First-principles data

Formula & Symmetry & Method & Formation energy per atom [eV per atom] \\
\hline
Ba$_2$In$_2$Se$_5$ & Pbca & SCAN & -1.5 \\